1. an O vacancy near the interface of GeO2 on Ge(001), 0.9 Å into the amorphous GeO2 from interface 2, at a site bonded to 2 Ge: HISS (remark: one site in one model; one charge is only metastable; the same calculation in HSE06 missed its lab check) +2/0 trap level above the germanium valence band edge -0.87 eV, +1/0 trap level above the germanium valence band edge -1.78 eV, 0/-1 trap level above the germanium valence band edge 2.42 eV, 0/-2 trap level above the germanium valence band edge 1.70 eV, -1/-2 trap level above the germanium valence band edge 0.97 eV